Simulation summary

At the DFT (r2SCAN) level, the Si→C substitution at the coincident-site-lattice interface of C54 TiSi2(001) and TiN(111) with Ti termination (one solute atom per 1.38 nm², matched at 7:19 surface cells, rotated by 4.2°, TiN strained by -3.1% and -3.6%, with a the shortest axis and c the longest) (remark: not checked against measurements; an idealized interface, with no sites tried inside the TiN; may not be fully relaxed; the host has moments that may be an artifact; the interface was relaxed in a higher electronic state; the fracture surfaces are metastable; the conductor would break within itself first) shows a free-surface segregation energy from its most stable form, off the lattice sites beside an empty Si site, in bulk TiSi2 (negative if bound) (solute on the TiN fracture surface) of -2.42 eV.